amorphous InGaZnO4 of low density (5.53 g/cm³), O atom (bonded to 4 In; to 3 In without the defect; 2.91 Å from the defect) at an O vacancy holding one H (charge -1; as H on metal; the missing O was bonded to 1 In, 1 Ga and 1 Zn; nearest metals Zn at 1.8 Å, In at 2.4 Å, Ga at 2.8 Å, In at 2.9 Å and Zn at 3.0 Å) | r2SCAN (remark: such values missed their lab check; a learned potential made the glass; metals trap two of the electrons, and in HSE06 such forms are almost never as stable as charge +1; includes a lasting rearrangement of the glass) | quadrupole coupling C_Q of ¹⁷O: 1.60 MHz | field-gradient asymmetry η: 0.30
amorphous In-Ga-Zn oxide (In:Ga:Zn = 3:1:1), O atom (bonded to 3 In and 1 Ga at 1.93 to 2.35 Å) (the higher in coupling of 2 such), defect-free, quenched sample 2 | HSE06 on r2SCAN geometries (remark: such values missed their lab check; a learned potential made the glass; the sign means little, as η is near 1) | quadrupole coupling C_Q of ¹⁷O: 1.23 MHz
amorphous In2O3, O atom (bonded to 3 In; 3.62 Å from the defect) at an O vacancy (charge 0; the missing O was bonded to 3 In; nearest metals In at 1.7 Å, In at 2.1 Å, In at 2.3 Å, In at 3.3 Å and In at 4.0 Å) | LAK on r2SCAN geometries (remark: such values missed their lab check; a learned potential made the glass; the structure isn't a minimum in HSE06; it may ionize in a larger cell) | quadrupole coupling C_Q of ¹⁷O: 3.73 MHz
amorphous In-Ga oxide (In:Ga = 2:1), O atom (bonded to 2 In and 1 Ga; 2.96 Å from the defect) at interstitial H (charge +1; as a hydroxyl; nearest metals Ga at 2.3 Å, Ga at 2.5 Å, In at 2.7 Å, In at 3.1 Å and In at 3.3 Å) | r2SCAN (remark: such values missed their lab check; a learned potential made the glass; includes a lasting rearrangement of the glass) | quadrupole coupling C_Q of ¹⁷O: 5.03 MHz | field-gradient asymmetry η: 0.30
non-crystalline In-Zn oxide of metal composition In:Zn = 2:1, O atom (neighbours In at 2.09 Å (which has 4 O), In at 2.15 Å (6 O), In at 2.16 Å (3 O); 2.3 Å from the defect) at an O vacancy (charge 0; the missing O was bonded to 2 In and 2 Zn; nearest metals In at 1.7 Å, Zn at 2.2 Å, In at 2.4 Å, Zn at 2.6 Å and Zn at 3.3 Å) | r2SCAN (remark: such values missed their lab check; a learned potential made the glass) | quadrupole coupling C_Q of ¹⁷O: 5.34 MHz | field-gradient asymmetry η: 0.16
non-crystalline Ga-Zn oxide of metal composition Ga:Zn = 2:1, O atom (bonded to 2 Ga and 2 Zn at 1.86 to 2.06 Å), defect-free, quenched sample 2 | HSE06 on r2SCAN geometries (remark: such values missed their lab check; a learned potential made the glass; the sign means little, as η is near 1) | quadrupole coupling C_Q of ¹⁷O: -2.62 MHz
amorphous InGaZnO_x (In/Ga/Zn molar ratio 1/2/1), O atom (bonded to 1 In and 2 Ga; 2.96 Å from the defect) at an O vacancy holding two H (charge 0; as two H on metals; the missing O was bonded to 1 In, 2 Ga and 1 Zn; nearest metals Zn at 1.9 Å, Ga at 2.0 Å, In at 2.2 Å, Ga at 3.0 Å and Ga at 3.2 Å) | LAK on r2SCAN geometries (remark: such values missed their lab check; a learned potential made the glass; includes a lasting rearrangement of the glass) | quadrupole coupling C_Q of ¹⁷O: 4.05 MHz
amorphous InGaZnO_x (In/Ga/Zn molar ratio 1/1/2), O atom (bonded to 1 In and 3 Zn; to 1 In and 2 Zn without the defect; 2.60 Å from the defect) at interstitial H (charge -1; as H on metal; nearest metals Zn at 1.7 Å, In at 1.9 Å, Zn at 2.3 Å, Zn at 2.9 Å and Ga at 3.1 Å) | HSE06 on r2SCAN geometries (remark: such values missed their lab check; a learned potential made the glass; usually not the lowest form at this charge; includes a lasting rearrangement of the glass) | quadrupole coupling C_Q of ¹⁷O: 1.62 MHz
amorphous InGaZnO_x (In/Ga/Zn molar ratio 3/1/2), O atom (bonded to 3 In and 1 Ga at 1.97 to 2.18 Å), defect-free, quenched sample 6 | r2SCAN with semicore states (remark: such values missed their lab check; a learned potential made the glass) | quadrupole coupling C_Q of ¹⁷O: -1.38 MHz
amorphous InGaZnO_x (In/Ga/Zn molar ratio 2/1/1), O atom (bonded to 3 In and 1 Zn at 1.96 to 2.26 Å), defect-free, quenched sample 2 | r2SCAN (remark: such values missed their lab check; a learned potential made the glass) | quadrupole coupling C_Q of ¹⁷O: 2.23 MHz | field-gradient asymmetry η: 0.61
amorphous InGaZnO_x (In/Ga/Zn molar ratio 2/1/2), O atom (bonded to 3 In; 2.96 Å from the defect) at an O vacancy holding two H (charge 0; as two H on metals; the missing O was bonded to 2 In, 1 Ga and 1 Zn; nearest metals Zn at 1.9 Å, In at 2.2 Å, Ga at 2.3 Å, In at 2.6 Å and Zn at 3.1 Å) | r2SCAN (remark: such values missed their lab check; a learned potential made the glass; includes a lasting rearrangement of the glass) | quadrupole coupling C_Q of ¹⁷O: 5.69 MHz | field-gradient asymmetry η: 0.13
non-crystalline In-Ga oxide of metal composition In:Ga = 3:1, O atom (bonded to 3 In and 1 Ga; 3.50 Å from the defect) at an O vacancy (charge +2; the missing O was bonded to 3 In; nearest metals In at 2.3 Å, In at 2.4 Å, In at 2.5 Å, In at 2.8 Å and Ga at 3.7 Å) | LAK on r2SCAN geometries (remark: such values missed their lab check; a learned potential made the glass) | quadrupole coupling C_Q of ¹⁷O: 0.74 MHz